Calculated properties

According to DFT (PBE), Ga2AlAs2Sb [Cm] has a shortest Al–neighbor distance in the first coordination shell of 2.481 Å and a largest Al–ligand distance in the first coordination shell of 2.683 Å. At the DFT (PBE) level, Be5Fe2Al4 [C2/m] shows a shortest Al–neighbor distance in the first coordination shell of 2.466 Å and a largest Al–ligand distance in the first coordination shell of 2.990 Å. At the DFT (PBEsol) level, monoclinic AlGa3N3P [#8] shows a shortest Al–neighbor distance in the first coordination shell of 1.940 Å and a largest Al–ligand distance in the first coordination shell of 1.951 Å. According to DFT (PBE), monoclinic ordered Ga0.75Al0.25N [#8] has a shortest Al–neighbor distance in the first coordination shell of 1.910 Å and a largest Al–ligand distance in the first coordination shell of 1.919 Å.